{"compound": "acetic acid adsorbed on amorphous SiO2 with 4.1 Si-CH3 per nm²", "system": "intact molecule, surface coverage 0.69 nm^-2", "method": "r2SCAN+rVV10", "remark": "not checked against measurements; one small patch, and a learned potential made the glass; at best metastable, as a reacted form is lower in r2SCAN+rVV10", "adsorption energy, defined as E(adsorbate/surface) − E(surface) − E(free adsorbate) [eV]": -0.59}
{"compound": "amorphous In-Ga-Zn oxide (In:Ga:Zn = 1:1:4)", "system": "O atom (neighbours Zn at 1.92 Å (which has 4 O), Zn at 1.95 Å (4 O), In at 2.15 Å (6 O); 2.3 Å from the defect) at an O vacancy (charge +2; the missing O was bonded to 2 In, 1 Ga and 1 Zn; nearest metals In at 1.9 Å, Zn at 2.0 Å, Ga at 2.4 Å, In at 2.6 Å and Zn at 3.2 Å), 1 eV broadening, energy scale calibrated to ZnO's measured peak", "method": "LAK with a full core hole on r2SCAN geometries", "remark": "not checked against measurements; a learned potential made the glass", "X-ray absorption cross-section σ at O K-edge peak 1 of 3 [Mb]": 1.09, "σ_abs at O K-edge peak 2 of 3 [Mb]": 0.47, "photoabsorption cross-section σ at the 3rd of 3 O K-edge peaks [Mb]": 0.40}
{"compound": "the gas-phase abstraction Mo(N(CH3)2)4 + H → Mo(CH3NCH2)(N(CH3)2)3 + H2", "method": "transition-state theory with Eckart tunneling on r2SCAN-D4//ωB97X-D3(BJ)", "remark": "not checked against measurements; in ωB97M-V at 300 °C it's limited by collisions, so only an upper bound; part of the path wasn't followed, so the barrier may be higher; overstated, as the saddle lies below the reactants", "log10 of the high-pressure-limit rate constant (cm³ molecule⁻¹ s⁻¹) at 100 °C": -8.7, "log10 of the high-pressure-limit rate constant (cm³ molecule⁻¹ s⁻¹) at 200 °C": -8.6, "log10 of the high-pressure-limit rate constant (cm³ molecule⁻¹ s⁻¹) at 300 °C": -8.6, "log10 of the high-pressure-limit rate constant (cm³ molecule⁻¹ s⁻¹) at 400 °C": -8.5}
{"compound": "surface decomposition of PF2* to PF* + F* on the Si termination of Mo3Si(110)", "method": "RPBE//rev-vdW-DF2", "forward activation barrier from the adsorbed reactant [eV]": 0.33}